crystal  symmetry  system  functional  result
ordered Ta0.5Nb0.5As0.5P0.5  Pmm2, orthorhombic  1:1 superlattice  PBE  volume 16.8 Å³/atom
SnGePAs  Cm  -  revPBE+D3(BJ)  density of states within about 0.4 eV of the Fermi level 0.267 states/eV per atom
Bi2Te3  -  free-standing 2D crystal, bilayer, 0° twist, Te atop Te  PBE+D3(BJ)  ionization potential 5.10 eV
RbNbO3  P4mm  -  PBE  formation energy -2.50 eV/atom